First-principles data

Q: What does Boltzmann equation in PET-MAD, on a structure that the potential relaxed and DFT didn't give for Ga2 O5 Pt1 [C2/m, no. 12] (temperature: 300)?
A: The fractional contribution of the wave-like channel to κ_ph at T = 300 K from the BTE using a machine-learning potential (MLP) is 1.71 %, the Γ_4ph/Γ_total of heat-carrying modes (300 K, BTE, ML potential) is 6.2 %, the Λ_50 at 300 K (phonon BTE, MLIP) is 51.4 nm, the lattice contribution to the a-axis thermal conductivity at 300 K (MLFF + BTE) is 5.97 W/(m·K), the lattice thermal conductivity along the b axis at 300 K from the Boltzmann transport equation with a machine-learning potential is 28.57 W/(m·K) and the MLIP-based BTE lattice thermal conductivity along c at 300 K is 10.05 W/(m·K).

Q: What does Boltzmann equation in r2SCAN+U give for Cu1 O1 Tl1 [I-4m2, no. 119] (temperature: 300)?
A: The mean fractional linewidth ⟨Γ/ω⟩ at T = 300 K from the r2SCAN+U phonon Boltzmann equation is 9.14 %.

Task: estimate the r2SCAN result for Ca3P2F4 [Pmm2].
Answer: density ρ 2.90 g/cm^3, ΔE vs. competing phases 65 meV atom⁻¹, cohesive energy per atom 4.92 eV/atom and DOS at the Fermi level 0.07 per eV per atom

Task: estimate the Boltzmann equation in r2SCAN result for TiTaOs4AlSi [P4/mmm] (temperature: 300).
Answer: mean ratio of phonon line width to phonon frequency at 300 K (DFT-BTE, r2SCAN) 0.43 % and off-diagonal share of the lattice thermal conductivity at 300 K from r2SCAN Boltzmann transport 0.64 %

Task: estimate the HSE06 result for YMg5Al9C10 [P1].
Answer: V/N 11.8 Å³/atom

Q: What does r2SCAN+rVV10, from the optical spectrum give for Cu4 S1 Se3 [P3m1, no. 156]?
A: The intraband plasma frequency is 3.89 eV.

Q: What does r2SCAN give for the (112) surface of Mg2CdAs2 [I41/acd]?
A: The surface energy is 0.50 J m-2.

Q: What does r2SCAN, of the electrons alone, at long wavelengths give for B8 Ca1 O16 Sr3 [Pba2, no. 32]?
A: The birefringence Δn is 0.139 and the real part of the refractive index is 1.632.